First-principles data

formula; space group; system; theory; remark; result
heavily tellurium-doped GaAs (F-43m, 1.4×10²¹ dopant atoms/cm³ on 6.25% of the arsenic sites); -; non-SOC calculation, ordered array of neutral impurities, host at its undoped r2SCAN lattice constants; LAK on r2SCAN geometries; the same calculation in HSE06 missed its lab check; theoretical Δ(E_C − E_V) on doping for the host-like band edges 0.048 eV
bcc Mo(100) with a flat, clean surface; -; 159 Å² surface cell; r2SCAN meta-GGA; the bare face reconstructs in this cell; Δd_12/d_12 -8.2 %
an isolated pair of neutral Sc and Ti atoms; -; lowest electronic state found, relative to the separate atoms; scalar-relativistic Hartree-Fock; not checked against measurements; "pair potential V(r) at r = 0.2 Å 8865.1 eV; pair potential V(r) at r = 0.25 Å 5577.4 eV; pair potential V(r) at r = 0.3 Å 3659.1 eV; pair potential V(r) at r = 0.35 Å 2480.4 eV; pair potential V(r) at r = 0.4 Å 1728.9 eV; pair potential V(r) at r = 0.45 Å 1246.4 eV"
Ta(NtBu)(NEt2)3 adsorbed on a free monolayer of MoS2, with one top S in 16 missing; -; 0.72 intact molecules per nm²; HSE06-D3//r2SCAN+rVV10; "not checked against measurements; the gap nearly closes, so it's sensitive to the cell and method"; energy of adsorption, negative when adsorption is favorable -1.50 eV
the first transition state in the aqueous cleavage of the Si-C bond of Si(NH2)3-CH2SiH3 (a cluster model of SiCN) by HF2⁻; -; "3 further explicit waters, etchant at 1 mol/L, associative path; at this point: Si-F forms"; ωB97M-V/SMD//B3LYP-D4; -; "Si–C(leaving group) Wiberg bond index 0.77; central Si atomic charge (IAO) 1.67 e; leaving C atom charge (IAO) -1.11 e; Si-F WBO (bond being formed) 0.16"
zinc-blende Si₀.₅Ge₀.₅; -; complex of a missing Si atom and a C atom occupying a Si lattice site, an ordered alloy, charge +1, spin 1/2, about Cs symmetry, nucleus: Si with 4 Ge at 2.40 to 2.41 Å, 6.12 Å from the atom with the most spin, mean of 2 alike; DD-PBE0 on HSE06 geometries; "sensitive to the k-mesh; the isotropic part lacks core polarization"; "²⁹Si isotropic hyperfine coupling constant -8.07 MHz; b(²⁹Si) (A∥ = a + 2b) -1.58 MHz"
gas-phase dissociation ZrCpBr2⁻ → ZrCpBr⁻ + Br; -; -; ωB97M-V//ωB97X-D3(BJ); "not checked against measurements; a ground state's spin is unsure"; ΔE_diss(0 K) 4.79 eV
the aqueous cleavage of the Ge-Si bond of GeH(SiH3)(OH)-SiH3 (a cluster model of SiGe) by water; -; 3 further explicit waters, in pure water, direct path with no adduct; PBE0-D3(BJ)/SMD//B3LYP-D4; this method missed its lab check; "G_rel of the reactant complex (RC) at 25 °C, with the infinitely separated reactants set to zero 8.6 kJ/mol; ΔG‡ relative to separated reactants (Ge-O forming, Ge-Si breaking, H transfer, 25 °C) 160.8 kJ/mol; Gibbs free energy of the product complex relative to the separated reactants at 25 °C 9.4 kJ/mol"
silicon (Si); -; Sc substitutional, in the q = -1 charge state; r2SCAN + T-matrix; "not checked against measurements; its structure depends on the supercell's size"; phonon-scattering resonance frequency f_res 2.3 THz
bare Cu(111); -; "reaction Hf(NMe2)4 → C8H23HfN4* + H* (by C-H scission; Hf(NMe2)4 = tetrakis(dimethylamido)hafnium) at a full inhibitor layer of 3-hexyne (bound by hexyne → C6H9* + ½ H2; 2.7 per nm²), 1.48 nm² cell"; r2SCAN+rVV10; "an unconfirmed saddle; the inhibitors move aside, over an unknown barrier"; "atoms-in-molecules (AIM) charge of the reacting Cu atom at the transition state 0.06 e; atoms-in-molecules (AIM) charge of the reacting C atom at the transition state 0.53 e; atoms-in-molecules (AIM) charge of the reacting H atom at the transition state -0.28 e"
unsupported 2-cation-layer HfO₂ (101) slab cleaved from the tetragonal P42/nmc phase; -; Miller indices referred to a 3.6 × 3.6 × 5.2 Å cell, clean surface; HSE06 on r2SCAN+rVV10 geometries; not checked against measurements; "γ_surf (mean of both faces) 1.1 J m-2; energy measured from that of the bulk P21/c monoclinic structure 948.2 meV per cation; parent-crystal ΔE vs. bulk monoclinic (P21/c) 154.7 meV per cation; abs. face-to-face vacuum-level offset 0.00 eV"
an isolated pair of neutral Se and Mo atoms; -; lowest electronic state found, relative to the separate atoms; scalar-relativistic MP2; "not checked against measurements; less sure, as one determinant describes the pair poorly"; pair potential V(r) at r = 1.2 Å 70.25 eV
boron nitride (BN); F4̄3m, cubic; sheared along [1̄1̄2] on (111), cell otherwise free to relax; r2SCAN meta-GGA; -; "strain perpendicular to the slip plane at a shear strain of 1.4% 0.0 %; strain perpendicular to the slip plane at a shear strain of 3.5% 0.0 %; strain perpendicular to the slip plane at a shear strain of 7% 0.2 %; strain perpendicular to the slip plane at a shear strain of 10.5% 0.5 %; strain perpendicular to the slip plane at a shear strain of 14% 0.9 %; strain perpendicular to the slip plane at a shear strain of 17.5% 1.6 %"
free-standing 2H-WSe₂ ML with Nb at one W site and an H atom adsorbed beside it; -; -; rev-vdW-DF2; "the same atoms are lower as another defect; not checked against measurements"; E_b (energy released on pairing) for neutral defects 1.37 eV
dissociation of adsorbed COH into CO* and H* on Si-terminated t-WSi₂(112) (tetragonal); -; -; rev-vdW-DF2; -; "stretched O-H bond length in the TS geometry (bond breaking) 1.36 angstrom; imaginary frequency of the transition state (magnitude, rigid slab) 1396 cm^-1; Bader charge on the adsorbate in the transition state (net) -1.39 e; ZPE correction to the forward barrier -0.18 eV"
(404̄3) twin in WC-type MoP; -; -; r2SCAN meta-GGA; -; site-to-nucleus distance of the largest interstitial site 2.30 angstrom
hydroxylated m-ZrO₂(1̄11), bridging OH coverage 4.5 nm⁻²; -; "reaction [C2H3O2]* + Hf(NMe2)4 → NMe2* + [C2H3O2]Hf(NMe2)3* (Hf(NMe2)4 = tetrakis(dimethylamido)hafnium) at a full inhibitor layer of acetic acid (bound by AcOH + OH* → C2H3O2* + H2O; 4.5 per nm²), less one molecule per cell,, 10 Pa gas pressure, 1.33 nm² cell"; transition-state theory on ωB97M-V//r2SCAN+rVV10; "not checked against measurements; an unconfirmed saddle; in the adsorbed product the ligand only bridges to the surface; the product can fall back, so it assumes a further step that takes 1 s; with estimated vibrations"; "lg(r_net / s⁻¹) per site, competing pathways excluded, T = 150 °C -11.7; lg(r_net / s⁻¹) per site, competing pathways excluded, T = 250 °C -13.5; lg(r_net / s⁻¹) per site, competing pathways excluded, T = 350 °C -14.8"
amorphous Ga₂O₃ (a-Ga₂O₃); -; "Ga atom (neighbours O at 1.80, 1.82, 1.83 and 1.87 Å; nearest metal Ga at 2.96 Å; 3.23 Å from the defect) at an O vacancy (charge +1; the missing O was bonded to 3 Ga; nearest metals Ga at 1.5 Å, Ga at 1.8 Å, Ga at 2.3 Å, Ga at 3.2 Å and Ga at 3.3 Å)"; LAK on r2SCAN geometries; "a learned potential made the glass; this form is never the stable one in HSE06"; "s-like net spin within the atom's PAW radius -0.003 electrons; p-projected spin density integrated over the atomic PAW sphere -0.004 electrons; atomic d spin population ρ_d within the PAW radius 0.000 electrons"
reaction CoCp(CO)2(g) + 1/2 H2(g) → Co(s) + CpH(g) + 2 CO(g); -; -; RPBE//rev-vdW-DF2; this method missed its lab check, putting depositions too far uphill; "reaction energy (electronic) 1.48 eV; reaction free energy ΔG(T = 200 °C, p_i = 1 bar for each gas) 0.33 eV; reaction free energy ΔG(T = 300 °C, p_i = 1 bar for each gas) 0.10 eV; reaction free energy ΔG(T = 400 °C, p_i = 1 bar for each gas) -0.13 eV"
O vacancy occupied by a single H atom in amorphous In-Ga-Zn-O (In:Ga:Zn = 1:3:6); -; charge state +1, H bonded to Ga (1.55 Å), closest O 2.50 Å away from H; r2SCAN meta-GGA; "a learned potential made the glass; this method's wavenumbers just missed their lab check"; "highest harmonic vibrational frequency of H 1969 cm^-1; q_Bader(H) -0.41 e"
the aqueous cleavage of the Si-C bond of SiF3-CH(SiH3)2 (a cluster model of SiC or SiCO) by OH⁻; -; 3 further explicit waters, etchant at 1 mol/L, associative path; DLPNO-CCSD(T)/CBS//B3LYP-D4 plus ωB97M-V/SMD solvation; this method missed its lab check; "G_rel of the reactant complex (RC) at 25 °C, with the infinitely separated reactants set to zero 35.5 kJ/mol; free-energy difference at 25 °C (first intermediate, an adduct, minus separated reactants) -58.6 kJ/mol; Gibbs energy of the second transition state relative to the separated reactants (Si-C breaks, 25 °C) 66.4 kJ/mol; Gibbs energy of the 2nd intermediate with respect to the infinitely separated reactants at 25 °C (bond ruptured, new group attached to the centre) 47.5 kJ/mol; Gibbs free energy of the product complex relative to the separated reactants at 25 °C -142.7 kJ/mol"
gas-phase dissociation SiH3CH2SiH2Me → SiH3CH2SiH2 + CH3; -; parent molecule: 1,3-disilabutane; CCSD(T)//ωB97X-D3(BJ); not checked against measurements; bond dissociation energy D_0 3.78 eV
decomposition of adsorbed cyclo[CH₂CH₂CH₂CHCHCH] to adsorbed 1,3-cyclohexadiene and adsorbed H on Ni(111); -; chd: 1,3-cyclohexadiene; optB88-vdW//rev-vdW-DF2; the same calculation in rev-vdW-DF2 missed its lab check; activation energy from the adsorbed reactant 0.66 eV
elementary step cyclo[CH(SiCl₃)CHCHCHCH]* ⟶ cyclo[CH(SiCl₂)CHCHCHCH]* + Cl* on the Si-terminated (111) facet of TiSi₂ in the C54 structure; -; -; harmonic transition-state theory on RPBE//rev-vdW-DF2; the reactant is unbound in this method, so this means little; "log10(k_f/s⁻¹) at 200 °C 4.5; log10(k_f/s⁻¹) at 300 °C 6.3; log10(k_f/s⁻¹) at 400 °C 7.5"